We ran DFT (PBEsol) on Fe6Co2PtNi3 in Pm (+2.4% biaxial strain parallel to (001)) and found that its magnetic moment per atom is 1.78 μ_B/atom.